First-principles data

According to optPBE-vdW, Mg2In9Sn (P4/mmm, No. 123) has a DOS near EF (about ±0.4 eV) of 0.433 states/eV per atom.
At the DFT (LDA) level, the (010) facet of CdHg4SSe4 (Imm2, No. 44) (4.3 Å thin film) (remark: doubtful: it includes the strain energy of another functional's geometry) shows a surface energy γ of 0.38 J/m2.
At the DFT (LDA) level, a neutral N interstitial in PdGa5 (I4/mcm) (24-atom cell) shows a DOS near EF (about ±0.4 eV) of 0.252 states/eV per atom.
At the DFT-PBEsol level, a (001) film of KHgSe (about 7 Å thick (on the ordered crystal's own axes), with Rb for the outermost K) shows a nearest-neighbor distance averaged over all atoms of 2.941 Å, a height difference Δz between the highest and lowest atoms of 4.657 Å and a nearest-neighbor distance between a substituted site and the rest of the film of 3.298 Å.
At the PET-OMat-S (machine-learned potential) level, a neutral V_Ga center (next to 2 As and 2 Sb) in In2Ga2AsSb3 (Amm2, No. 38) (supercell size: 32 atoms, reference: pure elements) shows a defect formation enthalpy ΔHf of 2.02 eV.
At the DFT-HSE06 level, the (110) surface of Hf3RhCo2 (P4/mmm) (8.9 Å film) shows a calculated energy gap of 0.00 eV.
According to DFT-PBEsol, Ba substituting for La in LaSc5Al4 (P4/mmm) (1 in 4) has a DOS near EF (about ±0.4 eV) of 0.679 states/eV per atom.
At the DFT-HSE06 level, Sc3RhGa2 (P4/mmm, No. 123) shows a calculated energy gap of 0.00 eV.
At the DFT-r2SCAN level, the (100) facet of Ni2HfGe2 (P4/nmm, No. 129) (5.6 Å thin film) shows a surface energy γ of 1.70 J/m2.
At the DFT-r2SCAN level, ScHf2Zr3N6 (C2/m, No. 12) shows a separation of the closest pair of atoms of 2.237 Å.
At the DFT-r2SCAN level, the (100) facet of KNaSmTaO5 (P4/nmm, No. 129) (8.5 Å thin film) shows a surface energy γ of 0.78 J/m2.
According to DFT-HSE06, a Zn_In center (site 1 of 5) in Ba2AgIn7 (C222, No. 21) (1/21 substitution) has a substitution energy of 0.29 eV.
According to LAK, SnGeTa2O6 (C2, No. 5) (remark: doubtful: it includes the strain energy of another functional's geometry) has a heat of formation of -2.37 eV/atom.
According to DFT-HSE06, the (110) facet of CsRbTe3 (Cmc2_1, No. 36) (20.5 Å thin film) has a calculated energy gap of 1.45 eV.
At the DFT-r2SCAN level, the (001) facet of BaTiO3 (P2_1/m, No. 11) (12.6 Å thin film) shows a calculated Eg^dir of 4.203 eV. In the lab, bulk BaTiO3 (tetragonal, P4mm) shows a smallest direct gap of 3.05 eV (single crystal, 298 K, from k^2 extrapolation, optical absorption edge).
At the DFT (LDA) level, a neutral Cs vacancy (12-fold site) in Cs2CO3 (P21/c) (24-atom cell) shows a largest local magnetic moment (spin contribution) of 0.095 Bohr magnetons.
At the DFT-PBEsol level, the (010) surface of RbO2 (C2/c) (4.5 Å film) shows a surface energy γ of 0.24 J/m2.
According to DFT-r2SCAN, the (100) facet of LaAu2ZnAl (I-4m2, No. 119) (4.2 Å thin film) has a surface energy γ of 1.24 J/m2.
At the DFT-PBEsol level, Ga2AlAsTeS2 (Cm, No. 8) shows a calculated energy gap of 0.00 eV.
At the MS-B86bl level, GeSbTe3 (P2_1/m, No. 11) (remark: doubtful: it includes the strain energy of another functional's geometry) shows a heat of formation of -0.06 eV/atom.
At the DFT-r2SCAN level, a neutral V_Ir center (site 2 of 3) in Ir5GaAl4 (P4/mmm, No. 123) (supercell of 40 atoms) shows a DOS near EF (about ±0.4 eV) of 0.215 states/eV per atom.
According to vdW-DF2, TaMoSe4 (Pmma, No. 51) (remark: doubtful: it includes the strain energy of another functional's geometry) has a heat of formation of -0.49 eV/atom.
At the DFT-PBEsol level, a neutral N interstitial in Al2NP (Pmn21) (32-atom cell) (remark: doubtful) shows a calculated widest gap in the density of states around EF of 0.303 eV.
At the sX-LDA level, a film with its surfaces parallel to the (010) planes of Sr2Zn3O5 (around 8 Å in thickness, indices relative to the ordered structure's axes, outermost Zn exchanged for Mg) shows an E_vac − E_CBM of 2.37 eV.
At the optPBE-vdW level, the (100) facet of Y2MnAsO8 (I-4m2, No. 119) (3.5 Å thin film) shows a largest local magnetic moment (spin contribution) of 1.555 Bohr magnetons.
At the DFT-r2SCAN level, TaSi3Ge4 (P-43m, No. 215) shows a heat of formation of 0.41 eV/atom.
At the rVV10 level, an I_Te center (3-fold site) in SnSb2Te4 (R-3m, No. 166) (1/16 substitution) shows a substitution energy of -0.18 eV.
At the DFT (LDA) level, a Cu_Ca center in CaGe3S4 (Pm, No. 6) (1/4 substitution) shows a calculated widest gap in the density of states around EF of 0.445 eV and a calculated E_gap (HOMO-LUMO) of 0.000 eV.
At the DFT-HSE06 level, a S_O center (site 1 of 3) in Ba2Hf3O8 (C2/m, No. 12) (1/16 substitution) shows a substitution energy of 2.80 eV.
According to mTASK, a Rh_Mo center in tetragonal SrMoO4 (25% Rh doping) has a cell spin magnetic moment of 1 Bohr magnetons and a largest local magnetic moment (spin contribution) of 0.450 Bohr magnetons.
According to optB88-vdW, a neutral V_N center in Mo3Co2N (P4_132, No. 213) (supercell size: 24 atoms, reference: pure elements) (remark: doubtful: it includes the strain energy of another functional's geometry) has a defect formation enthalpy ΔHf of 2.15 eV.
According to PET-OMat-S (machine-learned potential), a Mg_In center in a sheet of InGaSeTe (1/9 substitution) has a substitution energy of -0.10 eV.